Q: What does r2SCAN give for MgGe₂As₂ (I4₁/amd, No. 141)?
A: The ΔHf is -0.23 eV per atom.

Q: What does r2SCAN give for CuLi₂P₂ (I4̄m2, No. 119)?
A: The ΔHf is -0.51 eV per atom.